Computed values

orthorhombic Ga7Ni2Y3 (151) surface in Cmmm, spin-unpolarized
functional: DFT-r2SCAN
surface energy: 1.27 J/m2

Ba3P2S8 in P-3m1, (10-11) surface
functional: DFT-r2SCAN
surface energy: 0.27 J/m2

tetragonal IrZr3 (112) surface in I-42m
functional: DFT-r2SCAN
surface energy: 1.79 J/m2

Li4Fe3GaO8 in R-3m, (01-12) surface
functional: DFT-r2SCAN
surface energy: 0.82 J/m2

cubic Ru2Bi2O7 (111) surface in Fd-3m
functional: DFT-r2SCAN
surface energy: 0.93 J/m2

CaSnSe2 in R-3m, (10-14) surface
functional: r²SCAN+rVV10
surface energy: 0.41 J/m2

Ta2O3(TeO3)2 in P21/c, (10-1) surface
functional: DFT-r2SCAN
remark: perhaps lowered by a distortion
surface energy: 0.95 J/m2

tetragonal CrTa2B2 (110) surface in P4/mbm, spin-unpolarized
functional: DFT-r2SCAN
surface energy: 3.95 J/m2

Ba3Bi2O6 in I4/mmm, (101) surface
functional: DFT-r2SCAN
surface energy: 0.26 J/m2

hexagonal Ir3CaB2 (20-21) surface in P6/mmm
functional: DFT-r2SCAN
surface energy: 2.06 J/m2

TiNiGe in Pnma, (101) surface, no spin
functional: DFT-r2SCAN
surface energy: 2.06 J/m2

trigonal In2ZnY3 (01-12) surface in P-3m1
functional: DFT-r2SCAN
surface energy: 1.09 J/m2

hexagonal Co3Si (20-21) surface in P63/mmc, spin-unpolarized
functional: DFT-PBEsol
surface energy: 2.77 J/m2

Co3InN in Pm-3m, (211) surface
functional: DFT-r2SCAN
surface energy: 1.64 J/m2

trigonal Al2NbTi3C2 (10-10) surface in P3m1
functional: DFT-r2SCAN
surface energy: 2.11 J/m2

tetragonal SnAu2Sc2 (310) surface in P4/mbm
functional: DFT-r2SCAN
surface energy: 1.18 J/m2

monoclinic C12N2Br2F8 (11-1) surface in P21/c
functional: r²SCAN+D4
surface energy: 0.09 J/m2

monoclinic SnHgCu2Te3Se (010) surface in Cm
functional: DFT-r2SCAN
surface energy: 0.34 J/m2

tetragonal Co3Mn5 (103) surface in P4/mmm
functional: DFT-r2SCAN
surface energy: 2.20 J/m2

orthorhombic CrMgO4 (011) surface in Cmcm, spin-unpolarized
functional: DFT-r2SCAN
surface energy: 0.55 J/m2

HfSnO4 in P2/c, (11-1) surface
functional: DFT-r2SCAN
surface energy: 1.39 J/m2

orthorhombic BeTa4B3 (112) surface in Pmm2
functional: DFT-r2SCAN
surface energy: 3.63 J/m2

Fe4Pt in I4/m, (100) surface
functional: DFT-r2SCAN
surface energy: 2.23 J/m2

Fe3GaSn2 in P6/mmm, (0001) surface
functional: DFT-r2SCAN
surface energy: 1.19 J/m2